Calculated properties

We ran rev-vdW-DF2 on SiH$_{2}$Cl* on Si-terminated IrSi(011) (b < a < c) at a preadsorbed F coverage of 5.1 nm⁻² (lateral cell area: 1.57 nm²) and found that its adsorbate net charge from Bader charge analysis is 0.53 e, its work function shift upon adsorption is -0.22 eV and its highest adsorbate normal-mode frequency (harmonic approximation) is 2222 1/cm.
When CH$_{3}$OH adsorbed on Mo(110) with a precoverage of 2.9 (CH$_{3}$)$_{3}$CN nm⁻² (lateral cell area: 1.75 nm²) is calculated with rev-vdW-DF2, the adsorbate net charge from Bader charge analysis is -0.08 e, the work function shift upon adsorption is -0.18 eV and the highest adsorbate normal-mode frequency (harmonic approximation) is 3197 1/cm.